Simulation summary

Task: estimate the rev-vdW-DF2 result for neutral antisite S on the W sublattice (site 1 of 3) in W3TaS7Se (P3m1, no. 156) (36-atom supercell).
Answer: density of states within about 0.4 eV of the Fermi level 0.266 states/eV per atom

Q: What does DFT-r2SCAN give for a neutral vacancy on the Si sublattice (next to 2 Hf, 4 Si and 2 Ti) in Ti3HfSi8 (Amm2, no. 38) (36-atom supercell)?
A: The density of states within about 0.4 eV of the Fermi level is 0.276 states/eV per atom.

Task: estimate the DFT (LDA) result for Ti2ZrHf2N5 (R3m, no. 160).
Answer: density of states within about 0.4 eV of the Fermi level 0.332 states/eV per atom

Task: estimate the DFT-r2SCAN result for Nb3TaIn2Li2N8 (C222, no. 21) (remark: doubtful: the average over energy may be far from the value at the Fermi level itself, and can even change the other way).
Answer: density of states within about 0.4 eV of the Fermi level 0.249 states/eV per atom

Q: What does DFT-PBEsol give for tetragonal WSi2 (I4/mmm)?
A: The density of states within about 0.4 eV of the Fermi level is 0.136 states/eV per atom.

Q: What does DFT-PBEsol give for substitutional Se on the C site in NbTi2CN2 (P3m1, no. 156) (site fraction 1/4)?
A: The density of states within about 0.4 eV of the Fermi level is 0.434 states/eV per atom.

Q: What does DFT (LDA) give for substitutional P on the N site in ZrHfN2 (P-6m2, no. 187) (site fraction 1/18)?
A: The density of states within about 0.4 eV of the Fermi level is 0.250 states/eV per atom.

Q: What does DFT-r2SCAN give for GaNiS2Br2 (Pmm2, no. 25)?
A: The density of states within about 0.4 eV of the Fermi level is 0.322 states/eV per atom, the spin polarisation near the Fermi level is 45.24 % and the largest spin moment on one atom is 0.293 μB.

Q: What does rev-vdW-DF2 give for substitutional Ga on the Si site (next to 1 Mo, 3 Nb, 9 Si and 1 Ti) in MoNb2TiSi8 (C222, no. 21) (site fraction 1/16)?
A: The density of states within about 0.4 eV of the Fermi level is 0.370 states/eV per atom.

Task: estimate the DFT-r2SCAN result for substitutional Hf on the Zr site in TiZrSi4 (F222, no. 22) (site fraction 1/6).
Answer: density of states within about 0.4 eV of the Fermi level 0.339 states/eV per atom

Q: What does DFT-PBE give for substitutional Sb on the Pt site (next to 2 Se and 4 Te) in Pt5SSe5Te4 (Cm, no. 8) (doped with 10% antimony)?
A: The density of states within about 0.4 eV of the Fermi level is 0.324 states/eV per atom.

Q: What does DFT-PBE give for a neutral vacancy on the Si sublattice in NiCo3Si8 (Pm-3m, no. 221) (24-atom supercell)?
A: The density of states within about 0.4 eV of the Fermi level is 0.367 states/eV per atom.

Q: What does DFT-r2SCAN give for NbSiC2 (P3m1, no. 156)?
A: The density of states within about 0.4 eV of the Fermi level is 0.334 states/eV per atom.

Task: estimate the r²SCAN+D4 result for gold (Fm-3m, no. 225) (remark: doubtful).
Answer: density of states within about 0.4 eV of the Fermi level 0.336 states/eV per atom

Q: What does DFT-PBE give for a neutral Ge-on-Co antisite in CoNiGe4 (R-3m) (24-atom cell)?
A: The density of states within about 0.4 eV of the Fermi level is 0.379 states/eV per atom.

Q: What does DFT-PBEsol give for substitutional Pd in nickel (Fm-3m, no. 225) (site fraction 1/27)?
A: The density of states within about 0.4 eV of the Fermi level is 1.468 states/eV per atom, the spin polarisation near the Fermi level is -70.51 %, the net spin moment of the cell is 17.74 μB and the largest spin moment on one atom is 0.719 μB.

Task: estimate the DFT (LDA) result for a neutral N interstitial in Ag (Fm-3m) (27-atom cell).
Answer: density of states within about 0.4 eV of the Fermi level 0.270 states/eV per atom

Q: What does SCAN give for substitutional Zn on the Al site (next to 9 Al and 3 Nb) in Al10MoNb (R-3, no. 148) (doped with 10% zinc)?
A: The density of states within about 0.4 eV of the Fermi level is 0.368 states/eV per atom.

Task: estimate the SCAN result for substitutional W on the Sn site in ReSnS3Se (P3m1, no. 156) (site fraction 1/4).
Answer: density of states within about 0.4 eV of the Fermi level 0.366 states/eV per atom

Task: estimate the DFT (LDA) result for a neutral Ti vacancy in 1T-TiS2 (P-3m1) (27-atom cell) (remark: doubtful: the cell, or its vacuum, may be too small for this result).
Answer: density of states within about 0.4 eV of the Fermi level 0.145 states/eV per atom

Q: What does DFT-PBEsol give for a neutral Ga interstitial in niobium gallium carbide MAX phase (32-atom supercell)?
A: The density of states within about 0.4 eV of the Fermi level is 0.397 states/eV per atom.

Task: estimate the DFT-r2SCAN result for Pd6ZnAl (P4/mmm) (remark: doubtful).
Answer: density of states within about 0.4 eV of the Fermi level 0.725 states/eV per atom

Q: What does AM05 give for F substituting for O (next to 2 Re) in ReMoO6 (P4mm) (16.7% F)?
A: The density of states within about 0.4 eV of the Fermi level is 0.296 states/eV per atom.

Q: What does DFT (LDA) give for Fe5Pt3Ni4 (Pm)?
A: The density of states within about 0.4 eV of the Fermi level is 1.175 states/eV per atom, the spin polarisation near the Fermi level is -20.95 % and the largest spin moment on one atom is 2.654 μB.